Calculated properties

Q: What does HSE06 on r²SCAN geometries give for an O atom (bonded to 1 In and 3 Zn; 3.92 Å from the defect) at an O vacancy (charge 0; the missing O was bonded to 1 In and 3 Zn; nearest metals In at 1.4 Å, Zn at 1.7 Å, Zn at 2.1 Å, Zn at 2.4 Å and Ga at 3.7 Å) in a-InGaZnO4 cooled at a rate of 270 × 10¹² K/s (remark: such values missed their lab check; a learned potential made the glass)?
A: The oxygen-17 quadrupolar coupling C_Q is 2.85 MHz.